DFT results

Formula, Symmetry, System, Theory, Remark, Result
Si at the Σ7 (321)[-111] symmetric tilt grain boundary in bcc Mo, -, 1 solute atom per 0.93 nm², r2SCAN, this method missed its lab check, "solute binding energy at the most stable site relative to a substitutional site in bulk Mo, negative if bound -1.01 eV"
"Hf0.5Zr0.5O2:Y (Pca2₁, 6.25% cation-site substitution, 1.56% of O sites vacant for charge balance)", -, "(111)-oriented film, ε = -2% (biaxial), one Hf15Zr15Y2O63 special quasirandom structure, monodomain, x1 along the long cell axis, x3 along P referenced to fluorite", r²SCAN+rVV10, not checked against measurements, e33 -1.82 C m⁻²; e31 -0.84 C m⁻²; e32 -1.68 C m⁻²; e15 -0.08 C m⁻²; e24 0.73 C m⁻²
rutile tin dioxide, P42/mnm, "Al atom occupying a Sn lattice site, charge 0, spin 1/2, about C2v symmetry, nucleus: O with 1 Al at 2.12 Å and 2 Sn at 2.21 Å, with the most spin", HSE06, -, isotropic part of the ¹⁷O hyperfine tensor -51.7 MHz; b(¹⁷O) in A∥ = a + 2b -128 MHz; ¹⁷O C_Q -12.8 MHz; EFG asymmetry parameter η 0.01; net spin within the atom's Voronoi cell 0.877 electrons; s-projected spin magnetization within the atom's PAW sphere 0.013 electrons
S substituting for Al at the metastable form of the coincidence interface of Al-terminated θ-CuAl2(001) with N-terminated WC-type TaN(0001), -, "one solute atom per 1.08 nm², matched at 3:15 surface cells, rotated by 15°, TaN strained by 0.1% and -3.7%", PBEsol, "the same calculation in r2SCAN missed its lab check; an idealized interface, with no sites tried inside the TaN; the clean interface may be only metastable; a lower structure may exist; the fracture surfaces are metastable; the conductor would break within itself first", "change in ideal work of separation per segregant atom, Rice-Wang thermodynamic model, segregant on the CuAl2 fracture surface (negative if embrittling) -1.52 eV"
reaction of adsorbed ScCp2Cl with adsorbed Al(CH3)2Cl to give adsorbed ScCp2 and adsorbed Al(CH3)2Cl2 on the Al/Sc-terminated (111) surface of Al3Sc, -, -, harmonic transition-state theory on r²SCAN+rVV10//rev-vdW-DF2, "the same calculation in rev-vdW-DF2 missed its lab check on barriers; the path may rise further; only an estimate, as no saddle converged; further bonds break past the saddle", "200 °C forward rate constant per site at unit coverages, log10(k/s⁻¹) 8.2; 300 °C forward rate constant per site at unit coverages, log10(k/s⁻¹) 9.0; 400 °C forward rate constant per site at unit coverages, log10(k/s⁻¹) 9.5; log10 of the reverse rate coefficient in s⁻¹ per surface site at 300 °C, for unit coverages of the reacting species 12.3"
ZnInGaO4, R3m, "interstitial H, with the pure elements as reservoirs", r²SCAN with HSE06 band edges, a lower state may be missing; not checked against measurements, formation energy ΔE_f with the Fermi level at the center of the bandgap -0.82 eV; stable charge state q at midgap E_F 1 e
a-In2O3 with interstitial O, -, "charge -1, with O bonded to In at 2.21 Å, In at 2.24 Å, In at 2.26 Å, In at 2.26 Å", r2SCAN, a learned potential made the glass; a lower form of another sort isn't counted, Bader effective charge of that O -1.17 e
transition state 1 in the aqueous-phase In–P scission of the InP model cluster In(OH)2(H2O)-PH2 by HF, -, "3 further explicit waters, etchant at 1 mol/L, a path on which the metal first binds the new group; at this point: H transfer", ωB97M-V/SMD//B3LYP-D4, -, Wiberg bond index (WBI) for the In-P bond to the departing group 0.70; IAO charge on the central In atom 1.44 e; leaving P atom charge (IAO) -0.02 e
"Zn-Si co-doped h-BN-like AlN (8.33% Zn, 8.33% Si of cation sites), constrained to be planar", -, "pinned to the wurtzite polymorph's (0001) surface mesh, biaxial in-plane strain of 0%, cation disorder from a single Al40Zn4Si4N48 SQS", r²SCAN+rVV10, not checked against measurements, energy relative to the wz film 456.0 meV per formula unit
Al_Ga accompanied by added F near the interface of an a-SiO2 layer on a-InGaZnO4 (model #2), -, "4.1 Å deep in a-InGaZnO4, measured from interface 1", HISS, one site in one model; a metastable level in HSE06; the glass itself may hold the carrier; includes a wider rearrangement of the stack; the same calculation in HSE06 missed its lab check, defect level (0/-1) above E_V of a-InGaZnO4 0.93 eV
amorphous In-Ga-Zn oxide (In:Ga:Zn = 1:1:4), -, "Zn atom (bonded to 4 O at 1.92 to 2.14 Å), defect-free, quenched sample 3", LAK on r²SCAN geometries, such values missed their lab check; a learned potential made the glass, ⁶⁷Zn quadrupolar coupling constant C_Q -23.0 MHz
clean NiSi(010) slab (Miller indices referred to the Pnma cell with b shortest), -, "Cl atom (bonded to Mo, and to Si of the surface; one of 2 alike) of intact adsorbed MoCl5, coverage = 0.89/nm2", RPBE ΔSCF on r²SCAN+rVV10 geometries, "not checked against measurements; the thin slab distorts; the surface is metastable, as it has a lower form; partly dissociated, with a bond stretched by over 18%; at best metastable, as a reacted form is lower", Cl 2p3/2 core-level shift (CLS) from Cl bound to H in gas-phase HCl after conversion to the vacuum scale by adding the adsorbate-free surface's work function -3.82 eV
reactant complex of the gas-phase reaction Si(CH3)3(NHSi(CH3)3) + HOSiH2OSiH2OH → Si(CH3)3(OSiH2OSiH2OH) + Si(CH3)3(NH2), -, singlet; second reactant: a molecular model of a pair of neighbouring silanols; surface modeled: silica, ωB97M-V//ωB97X-D3(BJ), not checked against measurements, ΔH_298 with respect to the isolated reactants -45.4 kJ/mol
I_Se in free-standing monolayer 2H-WSe2, -, -, dielectric-dependent range-separated hybrid r²SCAN, such values missed their lab check, (1+/0) donor level above the valence band 1.52 eV; (1+/0) donor level below the conduction band 1.05 eV; vacuum-referenced (+1/0) charge transition level -4.24 eV; (0/1-) acceptor level above the valence band 2.34 eV; (0/1-) acceptor level below the conduction band 0.24 eV; vacuum-referenced (0/-1) charge transition level -3.43 eV
unsupported (110) slab of rutile TiO2 (space group P42/mnm) containing 8 cation layers, -, clean slab, PBEsol on r²SCAN+rVV10 geometries, not checked against measurements, specific surface energy (mean of both faces) 0.6 J/m^2; absolute vacuum-level difference between the two surfaces 0.00 eV
dissociative electron attachment to gas-phase SeF5 yielding SeF4⁻ + F, -, -, CCSD(T)//ωB97X-D3(BJ), not checked against measurements, thermochemical threshold E_th(0 K) -0.90 eV